First-principles data

## the reaction CHCHCHC* → CHCHC* + CH* on Al-terminated θ-CuAl2(001)
harmonic transition-state theory on RPBE//rev-vdW-DF2 results
log10 k_fwd (s⁻¹) at 200 °C: 1.0
log10 k_fwd (s⁻¹) at 300 °C: 3.1
log10 k_fwd (s⁻¹) at 400 °C: 4.7
log10 of the backward rate constant in site⁻¹ s⁻¹ at 300 °C and unit coverages: -2.2